Simulation summary

- gallium(III) nitride, S_N-N_i pair, ground-state structure at each charge state q: HSE06 (remark: the pair may not be bound; not checked against measurements) change in formation energy at a hydrostatic volume change of -1.5% (charge +1, Fermi level at the valence band top) 391 meV, change in formation energy at a hydrostatic volume change of +1.5% (charge +1, Fermi level at the valence band top) -379 meV, change in formation energy at -2% biaxial strain in the (001) plane (charge +1, Fermi level at the valence band top) 838 meV, change in formation energy at +2% biaxial strain in the (001) plane (charge +1, Fermi level at the valence band top) -720 meV, change in formation energy at -1% strain under uniaxial stress along [100] in the most favourable orientation (charge +1, Fermi level at the valence band top) 102 meV, change in formation energy at +1% strain under uniaxial stress along [100] in the most favourable orientation (charge +1, Fermi level at the valence band top) -186 meV
- near-interfacial germanium vacancy in a SiO2/Si0.5Ge0.5 heterostructure ((001) orientation, Si0.5Ge0.5 strained to match Si), at a depth of 4.9 Å in the Si0.5Ge0.5 from interface 2, with 2 Ge + 2 Si as nearest neighbors: HSE06 (remark: one site in one model) net spin moment (charge state -1) 1 μB, shortest distance across the vacancy, Si-Ge (charge state -1) 2.89 Å, largest Hirshfeld spin of one atom, on Si (charge state -1) 0.22 μB
- amorphous LaAlO3 network, reaction Al-O + H2 → Al-H + H-O of one molecule with one Al-O bond, transition state, 1.76 Å bond chosen as representative, attacked AlO_4 site, leaving O bound to 2 Al and 1 La at 113° and 125° to the reacting bond: r2SCAN+rVV10 (remark: a learned potential made the glass; other bonds change too; the attacked bond doesn't fully break) imaginary wavenumber with the rest of the glass held still 680 cm-1, distance from the attacked Al to the leaving O 1.85 Å, distance from the attacked Al to the molecule's attacking H 2.17 Å, distance from the molecule's attacking H to the transferred H 1.20 Å, distance from the leaving O to the transferred H 1.10 Å
- gas-phase ion-pair formation e⁻ + Mn(iPr-amd)2 → Mn(iPr-amd)⁺ + iPr-amd⁻ + e⁻, iPr-amd: N,N'-diisopropylacetamidinato: PBE0-D3(BJ)//ωB97X-D3(BJ) (remark: not checked against measurements) thermochemical threshold energy at 0 K 8.00 eV
- N-on-O substitutional center near the interface of SiO2 with the polar basal planes of 4H-SiC, 0.9 Å into the amorphous SiO2 from interface 1, the Si face, (0001), of 4H-SiC against SiO2, at a site bonded to 2 Si, Fermi level at the VBM of 4H-SiC, against N2 molecules and O2 molecules: HSE06 (remark: one site in one model; not checked against measurements) formation energy (charge 0) 5.33 eV, formation energy (charge -1) 6.43 eV
- bare monoclinic-phase HfO2 (001) substrate, intact adsorbed N2, θ = 0.95 nm⁻²: r2SCAN on r2SCAN+rVV10 geometries (remark: the surface is metastable, as it has a lower form) shift of the vacuum level by the adsorbate (relative to the adsorbate-free surface) -0.26 eV
- beta-Ga2O3 (space group C2/m), Al on Ga's site next to Li on Ga's site, charge +1, spin 3/2, on the Ga site with 4 O at a mean 1.84 Å and the Ga site with 6 O at a mean 2.00 Å, about C1 symmetry, nucleus: Al with 6 O at 1.87 to 2.02 Å, part of the defect, 1.94 Å from the atom with the most spin: DD-PBE0 on HSE06 geometries (remark: the ground state is unsure) net spin on the atom (in its Voronoi cell) -0.007 electrons
- amorphous In-Ga-Zn oxide (In:Ga:Zn = 1:4:1), Zn atom (neighbours O at 1.84, 1.85 and 1.98 Å; nearest metal In at 3.07 Å; 3.83 Å from the defect) at an O vacancy (charge +2; the missing O was bonded to 1 In and 2 Ga; nearest metals Ga at 2.1 Å, In at 2.1 Å, Ga at 2.6 Å, Ga at 3.0 Å and In at 3.5 Å): r2SCAN (remark: such values missed their lab check; a learned potential made the glass) quadrupole coupling C_Q of ⁶⁷Zn 46.9 MHz, field-gradient asymmetry η 0.72
- amorphous In-Ga-O with In:Ga = 1:2, Ga atom (bonded to 4 O; 3.63 Å from the defect) at an O vacancy (charge 0; the missing O was bonded to 1 In and 2 Ga; nearest metals In at 1.7 Å, Ga at 1.8 Å, Ga at 2.8 Å, Ga at 3.1 Å and In at 3.3 Å): r2SCAN (remark: such values missed their lab check; a learned potential made the glass; includes a lasting rearrangement of the glass) quadrupole coupling C_Q of ⁷¹Ga 18.3 MHz, field-gradient asymmetry η 0.29
- *N2H4 → *NH2NH + *H on CO*-precovered Mo(110), 7.1 CO* nm⁻², simulation cell of 1.12 nm² in the surface plane: r2SCAN+rVV10//rev-vdW-DF2 (remark: not checked against measurements) reaction energy (each species adsorbed separately) -0.74 eV
- beta-silicon nitride, C_Si-Ti_Si pair, charge -3, spin 1/2, about C1 symmetry, nucleus: C with 3 N at 1.43 to 1.51 Å and 1 Si at 1.88 Å, part of the defect, 3.12 Å from the atom with the most spin: r2SCAN on HSE06 geometries net spin on the atom (in its Voronoi cell) -0.002 electrons
- AlOs (space group Pm-3m), vacancy-mediated migration of Mn, substitutional on the Os site, paired with V_Os: PBEsol on r2SCAN geometries (remark: not checked against measurements; an upper bound; activation energies built on it missed their lab check) migration barrier (in all three dimensions) 3.01 eV, top of the highest hop in which the guest moves (above the lowest guest-vacancy pair) 2.26 eV